Formula & Symmetry & Theory & Calculated smallest direct gap [eV] \\
\hline
SrGeS2 & R-3m & evGW0@r2SCAN & 2.477 \\